Calculated properties

With r²SCAN on HSE06 geometries, we obtain for Pd_Ga in alpha-gallium nitride (charge +1, spin 1, about C3v symmetry, nucleus: Ga with 4 N at 1.93 to 1.98 Å, 3.18 Å from the atom with the most spin, mean of 3 alike) (remark: the isotropic part lacks core polarization; in a test radical the isotropic part was over 25% off the all-electron value) a ⁶⁹Ga isotropic hyperfine coupling of -18.8 MHz and an axial hyperfine coupling constant b of ⁶⁹Ga (with A∥ = a + 2b) of 0.58 MHz. Calculations on Si–H bond oxidation in SiF3-H by aqueous H2SO5 (+3 explicit H2O, [preassociated etchant] = 1 M, stepwise oxidation) with ωB97M-V/C-PCM//B3LYP-D4 (remark: this method missed its lab check) yield a complexation free energy at 25 °C (reactant complex minus separated reactants) of 33.0 kJ mol⁻¹, a G(TS1) − G(separated reactants) for Si–O bond formation with H transfer at 25 °C of 77.0 kJ mol⁻¹, a ΔGIM relative to the sum of the isolated reactants (adduct intermediate, T = 25 °C) of 65.2 kJ mol⁻¹, a Gibbs free energy change from the separate reactants to transition state 2 (O–H bond formation, Si–H and O–O bond rupture, H transfer) at 25 °C of 117.2 kJ mol⁻¹ and a free energy of the product complex with respect to the isolated reactants at 25 °C of -424.1 kJ mol⁻¹. With HSE06, we obtain for the N_O-Mg_Hf associate in m-hafnium oxide (charge 0, spin 1/2, on the O site with 3 Hf at a mean 2.08 Å, about C1 symmetry, nucleus: O with 1 N at 1.37 Å, 1 Mg at 2.16 Å and 1 Hf at 2.19 Å, 1.37 Å from the atom with the most spin) a principal component of A(¹⁷O) with the smallest absolute value of 12.2 MHz, a ¹⁷O principal hyperfine coupling constant (middle by magnitude) of 15.6 MHz, a ¹⁷O A-tensor eigenvalue of largest magnitude of -84.4 MHz and a core-polarization contribution to the ¹⁷O isotropic hyperfine coupling constant of 25.4 MHz. With HSE06 ΔSCF on r²SCAN+rVV10 geometries, we obtain for an F atom (bonded to 2 In of the surface) of reacted HF (split into F (on In) and H (on O)) on bare bixbyite In2O3(111) (coverage 0.56 per nm²) (remark: not checked against measurements; other products may be lower) a F 1s core-electron binding energy shift (ΔCEBE) relative to F bound to H in an isolated HF molecule of -5.70 eV. With ωB97X-D3(BJ), we obtain for the homogeneous gas reaction in which Ti(CH3)I3 and Al(CH3)3 swap ligands to yield Ti(CH3)2I2 and Al(CH3)2I an entropy of activation at 298 K and 1 bar (singlet pathway, from separated reactants) of -182.2 J/(mol K) and a ZPE correction to the singlet barrier height measured from the isolated reactants of 5.4 kJ mol⁻¹. Calculations on the band of the C-H stretch of CH3 bonded to C (the higher in wavenumber of 2 such; 2 modes per cell) at the reacting site after the step SiH3(NiPr2) → SiH3* + NiPr2* on bare Ru(0001) (1.0 nm² cell) with PBEsol (remark: such values missed their lab check in r2SCAN+rVV10; the product may have lower forms) yield an intensity-weighted band centre (harmonic) of 2975 cm⁻¹. With r²SCAN+rVV10, we obtain for a surface Si atom (bonded to 3 Co and 2 Si, and to O of the adsorbate; 0.1 Å below the adsorbate-free surface's top heavy atom; one of 2 alike) beside intact adsorbed RuO4 on clean CoSi2(111) surface with Si–Co–Si trilayer termination (adsorbed at a surface density of 0.91 × 10¹⁴ per cm²) (remark: partly dissociated, with a bond stretched by over 18%; may be in another magnetic state; at best metastable, as a reacted form is lower; a bond of the surface opens) a d_min(Si–Co) of 2.39 Å, a longest Si-Co bond distance of 2.44 Å, a shortest Si-Si bond distance of 2.47 Å, a maximum bond distance r_max(Si–Si) of 2.48 Å and a Si–O bond length to the adsorbate of 1.63 Å. Calculations on an H atom (neighbours Zn at 1.62 Å (which has 3 O), Zn at 1.73 Å (4 O); nearest O at 2.57 and 2.67 Å) at an O vacancy with one H 2.2 Å away (charge -1; as H on metal; the missing O was bonded to 2 Ga and 2 Zn; the metals nearest to the vacant site are Ga at 1.4 Å, Ga at 1.6 Å, Zn at 2.1 Å, Zn at 2.6 Å and Zn at 2.7 Å) in amorphous Ga-Zn-O with Ga:Zn = 1:1 with HSE06 on r²SCAN geometries (remark: such values missed their lab check, which had only other elements; a learned potential made the glass; metals trap two of the electrons) yield a ²H quadrupolar coupling constant (C_Q) of 0.088 MHz and an EFG asymmetry parameter η of 0.09. With r²SCAN + Landauer transport, we obtain for carbon at a Σ19 [1-10](116) symmetrical tilt grain boundary in body-centered cubic tungsten (interstitial solute, N/A = 1.62 nm⁻²) (remark: this method missed its lab check on pure metals' clean boundaries; the functionals differ widely on the added resistance; may not be converged) an added area-specific resistance vs. the undoped boundary of -0.16 fΩ m², a specific resistance (resistance × area) of 1.15 fΩ m², an average probability of electron reflection of 50.1 % and a Landauer conductance divided by cross-sectional area of 0.4377 ×10¹⁵ S/m². Calculations on the removal of one surface atom as GeI2(g) on I-covered Ge(100) at 12.5 I atoms/nm², starting from the clean p(2×2) buckled-dimer surface (surface unit cell of 1.28 nm²) with rev-vdW-DF2//r²SCAN+rVV10 (remark: not checked against measurements; a lower structure may exist; a rebuilt layer, which a real surface needn't reach; an upper bound) yield a ΔE_rem (minimum over sites found, any ligands supplied by the surface) of 1.07 eV. Calculations on an antiparallel bilayer of Sb2Te3 midway between AbCaB CbAcB and AbCaB AcBaC stacking (sites lettered from the bottom, anions in capitals) with r²SCAN+rVV10 (remark: not checked against measurements) yield an energy relative to AbCaB CbAcB stacking of 28.29 meV per unit cell and an interlayer distance between facing atomic planes of 3.249 Å. With PBEsol on HSE06 geometries, we obtain for Ga on Ge's site next to a vacancy of O in rutile GeO2 (P42/mnm) (charge 0, spin 1/2, about Cs symmetry, nucleus: Ge with 5 O at 1.86 to 1.93 Å, with the most spin) (remark: this charge is never the stable one) a ⁷³Ge quadrupolar coupling constant of -13.4 MHz and a local spin population from Voronoi analysis of 0.310 electrons. Calculations on the band of the bend of OH bonded to three La (the highest in wavenumber of 3 such; one mode per cell) at the reacting site after the step O-H* + HfCl4 → O-HfCl3* + HCl on hydroxylated hexagonal La2O3(0001) with 10.0 × 10¹⁴ OH per cm² (1.2 nm² supercell) with r²SCAN+rVV10 (remark: not checked against measurements; one of several forms of this termination; the product may have lower forms) yield an IR intensity per cell from the dynamic dipole normal to the surface of 0.1 km/mol. With PBE0-D3(BJ)//ωB97X-D3(BJ), we obtain for the gas-phase dissociative ionization e⁻ + ScCp2(SH) → ScCp2⁺ + SH + 2 e⁻ (remark: not checked against measurements) a thermodynamic threshold (T = 0 K) of 8.94 eV. With LDA, we obtain for monoclinic (P21/c) Hf0.25Zr0.75O2 with La on 6.25% of the cation sites and compensating vacancies on 1.56% of the O sites (stress-free, one quasi-random Zr23Hf7La2O63 cell) (remark: not checked against measurements) a min(apc, bpc, cpc) of 5.096 Å, a length of the middle pseudocubic axis of 5.211 Å and a longest edge of the pseudocubic cell of 5.238 Å. Calculations on Fe_i in PZT 50/50 (Pb2ZrTiO6) (No. 160) with r²SCAN with HSE06 band edges (remark: a lower state may be missing; a further charge may be stable) yield a maximum stable charge state of 5 e and a lower limit of the stable charge states of 0.00 e.